Simulation summary

PtLu (space group Cmcm, #63), on the lattice of YPt by AM05 -> DOS near EF (about ±0.2 eV) 0.624 states/eV per atom, average band velocity magnitude at EF 5.044 10⁵ m/s
Ru2Al3 (space group I4/mmm), -1% uniaxial strain along [100] by r2SCAN+rVV10+SOC -> DOS near EF (about ±0.2 eV) 0.251 states/eV per atom, strain energy Es 1.171 meV atom⁻¹, uniaxial stress (tension positive) -2.928 GPa
Ga2Al3PN4 (space group R3m) by HISS -> DOS near EF (about ±0.2 eV) 0.027 states/eV per atom
Mn3Nb2Ti (space group P4/mmm, #123) by optB88-vdW -> DOS near EF (about ±0.2 eV) 0.740 states/eV per atom, maximum atom-resolved spin moment 0.001 μ_B
Ag2Ti2C (space group R-3m, #166) by WC -> DOS near EF (about ±0.2 eV) 0.530 states/eV per atom
IrLaSiC (space group P4/nmm, #129) by OFR2 -> DOS near EF (about ±0.2 eV) 0.171 states/eV per atom
B1 zinc selenide by HSE03 -> DOS near EF (about ±0.2 eV) 0.187 states/eV per atom, average band velocity magnitude at EF 4.146 10⁵ m/s
NiAgIn4 (space group P4/mmm) by WC+SOC -> DOS near EF (about ±0.2 eV) 0.392 states/eV per atom
Ca2HfZrP4 (space group P2/m), on the lattice of Sr2HfZrP4 by BEEF-vdW -> DOS near EF (about ±0.2 eV) 0.116 states/eV per atom
PtFe3B2 (space group Fmm2, #42) by DFT-HSE06 -> DOS near EF (about ±0.2 eV) 0.304 states/eV per atom, spin polarization near the Fermi level -16.99 %, maximum atom-resolved spin moment 3.191 μ_B
TiAg2 (space group P4/nmm) by OFR2 -> DOS near EF (about ±0.2 eV) 0.516 states/eV per atom
Hf2In2N (space group R-3m), at 8 GPa by DFT-PBEsol -> DOS near EF (about ±0.2 eV) 0.363 states/eV per atom